DFT results

We ran r2SCAN+rVV10 with HSE06 band edges on P4/mmm TaRu(110) on I4/mcm BaTe2(100), fit 2 (remark: this method failed a lab check: a barrier's change between two metals on one substrate) and found that its ΦBn is 0.762 eV and its ΦBp is 0.318 eV.
When P63/mmc Sr(10-11) on C2/m MgMoO4(110) is calculated with r2SCAN+rVV10 with HSE06 band edges (remark: this method failed a lab check: a barrier's change between two metals on one substrate), the ΦBn is 0.564 eV and the ΦBp is 4.55 eV.
Experiment gives Cu on Al2O3 (amorphous) a Schottky barrier for electrons of 3.6 eV (ALD film on (100) Si, not crystallized, internal photoemission). When Cu (111)/corundum-type Al2O3 (01−12) is calculated with r2SCAN+rVV10 with HSE06 band edges, the ΦBn is 4.11 eV.
We ran r2SCAN+rVV10 with HSE06 band edges on cubic Al (100) on top of cubic TaRuSb (100) (remark: this method failed a lab check: a barrier's change between two metals on one substrate) and found that its ΦBn is 0.375 eV and its ΦBp is 0.871 eV.
When P63/mmc Re(10-11) on C2/c SrAl4O7(110), fit 2 is calculated with r2SCAN+rVV10 with HSE06 band edges (remark: this method failed a lab check: a barrier's change between two metals on one substrate), the ΦBn is 1.66 eV and the ΦBp is 3.93 eV.
When Fm-3m Pd(100) on Pm-3m BaSnO3(100) is calculated with r2SCAN+rVV10 with HSE06 band edges (remark: this method failed a lab check: a barrier's change between two metals on one substrate), the ΦBn is 0.338 eV and the ΦBp is 2.25 eV.
When hexagonal VB2 (10-12) on top of cubic HfO2 (110) is calculated with r2SCAN+rVV10 with HSE06 band edges (remark: this method failed a lab check: a barrier's change between two metals on one substrate), the ΦBn is 1.66 eV and the ΦBp is 3.78 eV.
We ran r2SCAN+rVV10 with HSE06 band edges on tetragonal CoGa3 (001) on top of cubic CdS (110) (remark: this method failed a lab check: a barrier's change between two metals on one substrate) and found that its ΦBn is -0.0545 eV and its ΦBp is 2.16 eV.
We ran r2SCAN+rVV10 with HSE06 band edges on monolayer MoSSe (Se side down) on Sc(10-10) (remark: the sheet didn't stay whole; this method failed a lab check: a barrier's change between two contacts, against spectra) and found that its ΦBn is 1.12 eV and its ΦBp is 0.824 eV.
When the CaSi2–Ge (110) interface is calculated with r2SCAN with HSE06 band edges, the ΦBn is 0.802 eV and the ΦBp is -0.150 eV.
We ran r2SCAN+rVV10 with HSE06 band edges on tetragonal V8N (100) on top of tetragonal CuGaTe2 (110) (remark: this method failed a lab check: a barrier's change between two metals on one substrate) and found that its ΦBn is 0.361 eV and its ΦBp is 0.839 eV.
When 1L-WSSe (S side down) supported on HfN (100) is calculated with r2SCAN+rVV10 with HSE06 band edges (remark: this method failed a lab check: a barrier's change between two contacts, against spectra), the ΦBn is 0.412 eV and the ΦBp is 1.52 eV.
We ran r2SCAN+rVV10 with HSE06 band edges on Fddd TiSi2(001) on Cmc21 Si2N2O(110), fit 4 (remark: this method failed a lab check: a barrier's change between two metals on one substrate) and found that its ΦBn is 3.39 eV and its ΦBp is 3.26 eV.
In the lab, Cu on Si shows a Schottky barrier for electrons of 0.69 eV (n-type, etched surface) and a Schottky barrier for holes of 0.46 eV (p-type). We ran r2SCAN+rVV10 with HSE06 band edges on cubic Cu (111) on top of cubic Si (111) (remark: this method failed a lab check: a barrier's change between two metals on one substrate) and found that its ΦBn is 0.724 eV and its ΦBp is 0.392 eV.
We ran r2SCAN+rVV10 with HSE06 band edges on P4/mmm CoPt(101) on R-3m KNdTe2(0001) (remark: this method failed a lab check: a barrier's change between two metals on one substrate; 4f levels left out) and found that its ΦBn is 1.76 eV and its ΦBp is -0.174 eV.
When hexagonal Tb (0001) on top of tetragonal InGaSb2 (112) [zincblende (110)] is calculated with r2SCAN+rVV10 with HSE06 band edges (remark: this method failed a lab check: a barrier's change between two metals on one substrate; 4f levels left out), the ΦBn is -0.132 eV and the ΦBp is 0.244 eV.